## InRhF₆ (indium rhodium fluoride) (C2/m)
SCAN results
remark: doubtful
mean electron effective mass: 1.81 electron masses

## double perovskite PtNiLa₂O₆
r2SCAN meta-GGA results
net magnetic moment: 0.20 μB per atom

## sodalite-type Mg₄P₆N₁₂S, Ag replacing Mg, doped with 12.5% silver
DFT-LDA results
calculated widest gap near the Fermi level: 4.227 eV
calculated gap between filled and empty levels: 0.000 eV

## Pt-Pd compound Pt₃Pd₂, (110) surface slab, ≈8-Å-thick layer, film plane {100} in the underlying cubic frame, outermost Pd exchanged for Au
HISS results
density of states within about 0.2 eV of the Fermi level: 0.768 states/eV per atom

## Pd₃Zn₂O₈ (palladium zinc oxide) (C2/m), (1 1 0) slab, d_slab = 10.0 Å
rev-vdW-DF2 results
electron affinity: 6.38 eV

## Ba₂LaZrO₆ (barium lanthanum zirconium oxide) (C2/m), neutral Zr on the Ba site, 30-atom supercell
HSE06 hybrid DFT results
density of states within about 0.4 eV of the Fermi level: 0.506 states/eV per atom

## Ti4C3N (Pm-3m)
r2SCAN meta-GGA results
lattice constant a: 4.307 Å

## AuCuF₆ (gold copper fluoride) (P2₁/c)
HSE06 hybrid DFT results
calculated smallest direct gap: 0.699 eV

## Rh-Pd compound Rh₂Pd₁₃ (P-1), (0 1 0) slab, d_slab = 11.6 Å
DFT (PBEsol) results
surface energy: 2.08 J/m²

## akimotoite (MgSiO₃), Cd replacing Si, 1/8 substitution
DFT (PBEsol) results
net spin moment of the cell: 2 μB
largest spin moment on one atom: 0.241 μB

## Mo₂GaC (molybdenum gallium carbide) (R3m), F replacing C, 1/7 substitution
r2SCAN meta-GGA results
lattice constant a: 3.050 Å
lattice constant c: 19.84 Å
mean distance from the doped site to its 6 nearest neighbours: 2.293 Å
change in volume per atom: 1.350 %

## Ta-Mn-Fe compound Ta₅Mn₄Fe (P4/mmm), (1 0 1) slab, d_slab = 8.9 Å
DFT (PBEsol) results
remark: doubtful
calculated band gap: 0.00 eV

## tetragonal CaCl₂, Na replacing Ca, 1/8 substitution
r2SCAN meta-GGA results
substitution energy: 5.22 eV

## CoBaSe₂O₈ (C2/m)
B3PW91 results
net magnetic moment: 0.25 μB per atom

## AsOF (P2₁), neutral H interstitial defect, 36-atom supercell
r2SCAN+D3(BJ) results
net spin moment of the cell: 1 μB
largest spin moment on one atom: 0.421 μB

## V₃W₃N₄ (vanadium tungsten nitride) (P4mm), (1 1 0) slab, d_slab = 6.1 Å
r2SCAN meta-GGA results
work function: 3.83 eV

## CsCl-type RuV, Y replacing vanadium, 1/16 substitution
r2SCAN meta-GGA results
substitution energy: 0.83 eV

## GaAlCu₂Ir₂Zr₂ (P-4m2)
OFR2 results
density of states within about 0.4 eV of the Fermi level: 0.604 states/eV per atom

## TiCu2 (Cmcm)
MS-PBEl results
remark: doubtful: it includes the strain energy of another functional's geometry
formation energy: -0.14 eV per atom

## In7GaSe6S2 (P1), neutral In vacancy (site 5 of 7), 32-atom cell, from the pure elements
PET-OMat-S+D3(BJ) (machine-learned potential) results
formation energy: 2.04 eV

## MoCuO₄-III, (1 0 0) slab, d_slab = 9.3 Å
DFT (PBEsol) results
remark: not the ground state
surface energy: 2.38 J/m²

## Ti₄SnBiN₂ (titanium tin bismuth nitride) (P-6m2), As replacing Bi, 1/4 substitution
OFR2 results
density of states within about 0.4 eV of the Fermi level: 0.573 states/eV per atom

## Ba-Au-Al compound Ba₆Au₂Al (Fmmm), (1 0 0) slab, d_slab = 8.5 Å
DFT (PBEsol) results
work function: 2.53 eV

## Co-Pt-Ni-Al compound CoPtNi₂Al₂ (P4mm), Cu replacing Co, 1/4 substitution
r2SCAN+rVV10 results
density of states within about 0.4 eV of the Fermi level: 0.614 states/eV per atom
spin polarisation near the Fermi level: -22.95 %
net spin moment of the cell: 5.624 μB
largest spin moment on one atom: 1.711 μB

## Bi₃TeS₂ (P-3m1), Se replacing S (6-fold site), 1/12 substitution
r2SCAN+D3(BJ) results
substitution energy: 0.16 eV

## V₃S₄ (vanadium sulfide) (P6₃/m), Cl replacing S (4-fold site), 1/16 substitution
r2SCAN meta-GGA results
substitution energy: 0.18 eV

## TaWS4 (Pmmn), Nb substituting for Ta, 1 in 4
TM results
density of states within about 0.4 eV of the Fermi level: 0.439 states/eV per atom

## Ce4Rh12Si (Im-3m)
DFT (PBEsol) results
density of states within about 0.4 eV of the Fermi level: 0.949 states/eV per atom

## Al₅N₄As (Cm), Si replacing Al (next to 4 N), 1/15 substitution
DFT (PBEsol) results
substitution energy: 1.34 eV

## HfSn3O8 (P2), N substituting for O (site 4 of 4), 1 in 16
DFT-LDA results
remark: doubtful: it includes the strain energy of another functional's geometry
substitution energy: 4.35 eV

## Ti₄CrAlN₂ (titanium chromium aluminum nitride) (P-6m2), neutral Cr on the Al site, 32-atom host supercell, chemical potentials taken from the elemental phases
DFT (PBEsol) results
formation energy: 2.00 eV

## Mg-Hf-Rh-Ga compound MgHfRhGa (F-43m), neutral Ga vacancy, 32-atom supercell
r2SCAN meta-GGA results
mean outward shift of the defect site's first shell of neighbours: -0.098 Å
largest shift of a host atom: 0.200 Å